process SiF$_3$(CH$_2$SiH$_3$) + S(O)$_2$(OH)(OOH) → SiF$_3$(OCH$_2$SiH$_3$) + H$_2$SO$_4$ in the aqueous phase, solutes in molecular (undissociated) form, 1 M in pure water, implicit solvation only by r2SCAN-D4/SMD//B3LYP-D4 (remark: checked against only a few measurements) -> G(products) − G(reactants) at 25 °C -301.5 kJ/mol
reaction between HCl and Al(OH)₂(OAlCl₂(H₂O))(H₂O) in water yielding AlCl₃(H₂O) and Al(OH)₃(H₂O), undissociated solutes at 1 mol L⁻¹ in pure water, no explicit solvent molecules by DLPNO-CCSD(T)/CBS//B3LYP-D4 plus ωB97M-V/SMD solvation (remark: checked against only a few measurements) -> G(products) − G(reactants) at 25 °C 10.2 kJ/mol
the aqueous reaction SiHF2(SiH3) + S(O)2(OH)(OOH) → SiHF2(OSiH3) + H2SO4, undissociated molecules at 1 mol/L in pure water, no explicit solvent by ωB97M-V/C-PCM//B3LYP-D4 (remark: checked against only a few measurements) -> G(products) − G(reactants) at 25 °C -575.9 kJ/mol
aqueous reaction H15FSi10 (SMILES F[SiH]1[SiH]2[SiH2][SiH]3[SiH2][SiH]([SiH2]2)[SiH2][SiH]1[SiH2]3) + S(O)2(OH)(OOH) → H15FOSi10 (SMILES F[SiH]1O[SiH]2[SiH2][SiH]3[SiH2][SiH]([SiH2]2)[SiH2][SiH]1[SiH2]3) + H2SO4, solutes in molecular (undissociated) form, 1 M in pure water, implicit solvation only by r2SCAN-D4/SMD//B3LYP-D4 (remark: checked against only a few measurements) -> G(products) − G(reactants) at 25 °C -504.2 kJ/mol
the aqueous reaction HCl + Sc(OH)2(NHScF2(H2O))(H2O) → Sc(OH)2(NH2)(H2O) + ScF2Cl(H2O), undissociated molecules at 1 mol/L in pure water, no explicit solvent by ωB97M-V/SMD//B3LYP-D4 (remark: checked against only a few measurements) -> G(products) − G(reactants) at 25 °C -107.9 kJ/mol, ΔE$_{elec}$ of reaction -99.0 kJ/mol
H$_3$PO$_4$ + Zr(OH)(OSiH$_3$)$_3$ → Zr(OH)(OSiH$_3$)$_2$(OP(O)(OH)$_2$) + SiH$_3$(OH) in water, solutes in molecular (undissociated) form, 1 M in pure water, implicit solvation only by r2SCAN-D4/SMD//B3LYP-D4 (remark: checked against only a few measurements) -> G(products) − G(reactants) at 25 °C -0.1 kJ/mol
aqueous reaction step SiF$_3$(Ge(SiH$_3$)$_3$) + H$_2$O$_2$ → SiF$_3$(OGe(SiH$_3$)$_3$) + H$_2$O, solutes in molecular (undissociated) form, 1 M in pure water, implicit solvation only by ωB97M-V/C-PCM//B3LYP-D4 (remark: checked against only a few measurements) -> G(products) − G(reactants) at 25 °C -442.0 kJ/mol
the aqueous reaction HF + SiF3(CH2F) → CH3F + SiF4, undissociated molecules at 1 mol/L in pure water, no explicit solvent by ωB97M-V/SMD//B3LYP-D4 (remark: checked against only a few measurements; the continuum hydrates HF too weakly) -> G(products) − G(reactants) at 25 °C -133.4 kJ/mol, ΔE$_{elec}$ of reaction -132.4 kJ/mol
process HCl + GeH(OH)(SiH$_3$)$_2$ → H$_2$O + GeHCl(SiH$_3$)$_2$ in the aqueous phase, solutes in molecular (undissociated) form, 1 M in pure water, implicit solvation only by LC-ωPBE-D3(BJ)/SMD//B3LYP-D4 (remark: checked against only a few measurements) -> G(products) − G(reactants) at 25 °C -56.6 kJ/mol
transformation of SiF$_3$(OHf(OH)$_3$) into SiF$_3$(OH) and Hf(OH)$_4$ by reaction with H$_2$O under aqueous conditions, solutes in molecular (undissociated) form, 1 M in pure water, implicit solvation only by ωB97M-V/C-PCM//B3LYP-D4 (remark: checked against only a few measurements) -> G(products) − G(reactants) at 25 °C 24.9 kJ/mol
process HOCl + GeH(OH)$_2$(GeH$_3$) → HCl + GeH(OH)$_2$(OGeH$_3$) in the aqueous phase, solutes in molecular (undissociated) form, 1 M in pure water, implicit solvation only by LC-ωPBE-D3(BJ)/SMD//B3LYP-D4 (remark: checked against only a few measurements) -> G(products) − G(reactants) at 25 °C -292.0 kJ/mol
process H$_2$O$_2$ + SiF$_2$(OH)(GeH$_3$) → H$_2$O + SiF$_2$(OH)(OGeH$_3$) in the aqueous phase, solutes in molecular (undissociated) form, 1 M in pure water, implicit solvation only by PBE0-D3(BJ)/SMD//B3LYP-D4 (remark: checked against only a few measurements) -> G(products) − G(reactants) at 25 °C -452.7 kJ/mol
process H$_2$O$_2$ + Si(OSiH$_3$)$_3$(NHSiH$_3$) → SiH$_3$(NH$_2$) + Si(OOH)(OSiH$_3$)$_3$ in the aqueous phase, solutes in molecular (undissociated) form, 1 M in pure water, implicit solvation only by ωB97M-V/SMD//B3LYP-D4 (remark: checked against only a few measurements) -> G(products) − G(reactants) at 25 °C -9.7 kJ/mol, ΔE$_{elec}$ of reaction -5.5 kJ/mol
process NH$_2$OH + GeH(SiH$_3$)$_3$ → GeH(ONH$_2$)(SiH$_3$)$_2$ + SiH$_4$ in the aqueous phase, solutes in molecular (undissociated) form, 1 M in pure water, implicit solvation only by DLPNO-CCSD(T)/CBS//B3LYP-D4 plus ωB97M-V/SMD solvation (remark: checked against only a few measurements) -> G(products) − G(reactants) at 25 °C 17.2 kJ/mol
SiF$_3$(OHf(OH)$_3$) → SiF$_3$(OP(O)(OH)$_2$) step in water (H$_3$PO$_4$ consumed, Hf(OH)$_4$ produced), solutes in molecular (undissociated) form, 1 M in pure water, implicit solvation only by DLPNO-CCSD(T)/CBS//B3LYP-D4 plus ωB97M-V/SMD solvation (remark: checked against only a few measurements) -> G(products) − G(reactants) at 25 °C 52.2 kJ/mol
process SiH$_2$(CH$_3$)$_2$ + H$_2$O → SiH(OH)(CH$_3$)$_2$ + H$_2$ in the aqueous phase, solutes in molecular (undissociated) form, 1 M in pure water, implicit solvation only by DLPNO-CCSD(T)/CBS//B3LYP-D4 plus ωB97M-V/SMD solvation (remark: checked against only a few measurements) -> G(products) − G(reactants) at 25 °C -71.5 kJ/mol
aqueous reaction HOCl + H15FOSi10 (SMILES O[Si]1(F)[SiH]2[SiH2][SiH]3[SiH2][SiH]([SiH2]2)[SiH2][SiH]1[SiH2]3) → HCl + H15FO2Si10 (SMILES O[Si]1(F)O[SiH]2[SiH2][SiH]3[SiH2][SiH]([SiH2]2)[SiH2][SiH]1[SiH2]3), solutes in molecular (undissociated) form, 1 M in pure water, implicit solvation only by DLPNO-CCSD(T)/CBS//B3LYP-D4 plus ωB97M-V/SMD solvation (remark: checked against only a few measurements) -> G(products) − G(reactants) at 25 °C -433.6 kJ/mol
process NH$_2$OH + SiH(SiH$_3$)(OSiH$_3$)$_2$ → SiH(ONH$_2$)(OSiH$_3$)$_2$ + SiH$_4$ in the aqueous phase, solutes in molecular (undissociated) form, 1 M in pure water, implicit solvation only by DLPNO-CCSD(T)/CBS//B3LYP-D4 plus ωB97M-V/SMD solvation (remark: checked against only a few measurements) -> G(products) − G(reactants) at 25 °C -116.9 kJ/mol
formation of AlFCl₂(H₂O) and SbH₃ from HF and AlCl₂(SbH₂)(H₂O) in aqueous solution, undissociated solutes at 1 mol L⁻¹ in pure water, no explicit solvent molecules by PBE0-D3(BJ)/SMD//B3LYP-D4 (remark: checked against only a few measurements; the continuum hydrates HF too weakly) -> G(products) − G(reactants) at 25 °C -118.6 kJ/mol
the aqueous reaction HOCl + Si(GeH3)4 → HCl + Si(GeH3)3(OGeH3), undissociated molecules at 1 mol/L in pure water, no explicit solvent by PBE0-D3(BJ)/SMD//B3LYP-D4 (remark: checked against only a few measurements) -> G(products) − G(reactants) at 25 °C -294.0 kJ/mol
the aqueous reaction CH3C(O)OOH + SiH2(CH3)2 → CH3COOH + SiH(OH)(CH3)2, undissociated molecules at 1 mol/L in pure water, no explicit solvent by PBE0-D3(BJ)/SMD//B3LYP-D4 (remark: checked against only a few measurements) -> G(products) − G(reactants) at 25 °C -424.6 kJ/mol
H$_3$PO$_4$ + Si(OH)$_2$(CF$_3$)(OSiH$_3$) → Si(OH)$_2$(CF$_3$)(OP(O)(OH)$_2$) + SiH$_3$(OH) in water, solutes in molecular (undissociated) form, 1 M in pure water, implicit solvation only by r2SCAN-D4/SMD//B3LYP-D4 (remark: checked against only a few measurements) -> G(products) − G(reactants) at 25 °C 19.7 kJ/mol
process H$_3$PO$_4$ + Sn(OH)(OSnOH) → P(O)(OH)$_2$(OSnOH) + Sn(OH)$_2$ in the aqueous phase, solutes in molecular (undissociated) form, 1 M in pure water, implicit solvation only by DLPNO-CCSD(T)/CBS//B3LYP-D4 plus ωB97M-V/SMD solvation (remark: checked against only a few measurements) -> G(products) − G(reactants) at 25 °C -42.4 kJ/mol
aqueous reaction S(O)2(OH)(OOH) + H16OSi10 (SMILES O[SiH]1[SiH]2[SiH2][SiH]3[SiH2][SiH]([SiH2]2)[SiH2][SiH]1[SiH2]3) → H2SO4 + H16O2Si10 (SMILES O[SiH]1O[SiH]2[SiH2][SiH]3[SiH2][SiH]([SiH2]2)[SiH2][SiH]1[SiH2]3), solutes in molecular (undissociated) form, 1 M in pure water, implicit solvation only by DLPNO-CCSD(T)/CBS//B3LYP-D4 plus ωB97M-V/SMD solvation (remark: checked against only a few measurements) -> G(products) − G(reactants) at 25 °C -524.0 kJ/mol